Simulation summary

HSE run on Si DB with Si_2O backbonding near the Al2O3/Si(001) interface, 0.6 Å deep in Si, interface 2, bottom Si(001)/Al2O3 interface (remark: one site in one model; this method missed its lab check) finished: a_iso (29Si, atom with the most spin, q = 0) = -415.4 MHz
HSE run on nitrogen vacancy (V_N) in the vicinity of the Si3N4/Si(001) interface, z = 0.2 Å into a-Si3N4 (z = 0 at interface 2), bonding neighbors: 3 Si (remark: one site in one model; this method missed its lab check) finished: a_iso (29Si, atom with the most spin, q = +2) = -331.1 MHz
HSE run on O vacancy near the nitrided SiO2/4H-SiC interface (polar faces), SiO2/C-face 4H-SiC(000-1) after nitridation, within the amorphous SiO2 layer 5.4 Å from interface 2, bonded neighbors of the site: 2 Si (remark: one site in one model; this method missed its lab check) finished: a_iso (29Si, atom with the most spin, q = +1) = -1126.3 MHz
HSE run on threefold-coordinated Si atom with one dangling bond and three C neighbours, near the interface between Al2O3 and 4H-SiC(0001), 0.9 Å deep in 4H-SiC, interface 1, Si-face (0001) 4H-SiC/Al2O3 (remark: one site in one model; this method missed its lab check) finished: a_iso (29Si, atom with the most spin, q = 0) = -514.4 MHz